First-principles data

- clean Si0.5Ge0.5(001)-(2×1) surface of a layer commensurate with the silicon lattice (−2.0% in-plane strain), reaction GeH4(g) → GeH3* + H* (dissociative adsorption) at the two atoms of one dimer (bare Si and bare Si), cell cross-section 2.36 nm² parallel to the surface: r²SCAN+rVV10 (remark: one random arrangement of the alloy) zero-point correction to the activation barrier (from the adsorbed state) -0.03 eV, zero-point correction to the transition-state energy (relative to the separated reactants) 0.00 eV, zero-point correction to the adsorption energy before reaction 0.03 eV, zero-point correction to the reaction energy (from the separated reactants to the product) 0.05 eV
- amorphous InGaZnO4 with 6.9 OH groups per square nanometer, reaction O-ZrCl3* + H2O → O-ZrCl2(OH)* + HCl (co-reactant's ligand exchange; following O-H* + ZrCl4 → O-ZrCl3* + HCl; the grafted Zr is bonded to one O and one OH of the surface), cell cross-section 1.16 nm² parallel to the surface: r²SCAN+rVV10 (remark: one patch of a glass that a learned potential made; other bonds change too; the reference surface relaxed to a lower form) zero-point correction to the activation barrier (from the adsorbed state) -0.13 eV, zero-point correction to the transition-state energy (relative to the separated reactants) -0.03 eV, zero-point correction to the reaction energy (from the separated reactants to the separated products) -0.08 eV
- Si(001)-(2×1), otherwise clean, 1 subsurface Sn atom under the site, reaction H* + H* → H2(g) (recombinative desorption) at the two atoms of one dimer (Si-H and Si-H), cell cross-section 2.36 nm² parallel to the surface: r²SCAN+rVV10 zero-point correction to the activation barrier -0.10 eV, zero-point correction to the reaction energy (to the separated products) -0.16 eV
- (110) surface of silicon with every outermost atom terminated by a single hydrogen atom, etch step (*Si)(*SiH)2SiF + HCl(g) → (*Si)(*SiH)SiClF + *SiH2 (HCl breaking the Si-Si chain bond), computational cell spanning 1.25 nm² in the surface plane: r²SCAN+rVV10 zero-point correction to the activation barrier (from the adsorbed state) -0.05 eV, zero-point correction to the transition-state energy (relative to the separated reactants) -0.01 eV, zero-point correction to the adsorption energy before reaction 0.04 eV, zero-point correction to the reaction energy (from the separated reactants to the product) 0.07 eV
- amorphous SiO2 with 4.1 OH per nm², etch step (*O)3SiF + CF2(g) → (*O)2SiF-CF2-*O (CF2 inserting into the Si-O back bond), at a site with one Si that starts bonded to F at 1.56, O at 1.61, O at 1.62 and O at 1.63 Å, whose 1.61 Å bond breaks, 1.45 nm² cell: r²SCAN+rVV10 (remark: one patch of a glass that a learned potential made; one site of one small amorphous model; the surface is metastable, as it has a lower form) zero-point correction to the activation barrier (from the adsorbed state) 0.03 eV, zero-point correction to the transition-state energy (relative to the separated reactants) 0.08 eV, zero-point correction to the adsorption energy before reaction 0.04 eV, zero-point correction to the reaction energy (from the separated reactants to the product) 0.11 eV
- Ru(0001)-(2×2)-O surface (0.25 ML, hcp sites), reaction AlMe3 → AlMe2* + Me* (dissociative adsorption), cell cross-section 1.01 nm² parallel to the surface: r²SCAN+rVV10 (remark: the saddle covers only a later part of the step) zero-point correction to the activation barrier (from the start of the path) -0.01 eV, zero-point correction to the transition-state energy (relative to the separated reactants) 0.07 eV
- α-AlF3(01-12) with one added AlF3 unit, ligand transfer F* + SiHCl(CH3)2 → Cl* + SiHF(CH3)2, which hands Cl to the added Al atom (originally bonded to 5 F), 1.92 nm² cell: r²SCAN+rVV10 zero-point correction to the activation barrier (from the adsorbed state) -0.03 eV, zero-point correction to the transition-state energy (relative to the separated reactants) -0.02 eV, zero-point correction to the adsorption energy before reaction 0.01 eV, zero-point correction to the reaction energy (from the separated reactants to the separated products) 0.00 eV
- glassy AlOF, ligand transfer F* + TiCl4 → Cl* + TiFCl3, which hands Cl to a top Al atom (originally bonded to 4 F and 2 O), simulation cell with a 1.39 nm² cross-section parallel to the surface: r²SCAN+rVV10 (remark: one site of one small amorphous model; the starting site has a lower form) zero-point correction to the activation barrier (from the adsorbed state) 0.00 eV, zero-point correction to the transition-state energy (relative to the separated reactants) 0.04 eV, zero-point correction to the adsorption energy before reaction 0.04 eV